Cu3AsS4(010) [Pmn21] covered by ThSiO4(100) [I41/amd] by r2SCAN+rVV10 -> separation work 0.916 J/m², shortest interfacial contact distance 2.03 Å, interface dipole -0.329 eV
R-3m Bi(0001) on P63/mmc K3Sb(0001) by r2SCAN+rVV10 (remark: this method failed a lab check: work of separation) -> separation work 0.402 J/m²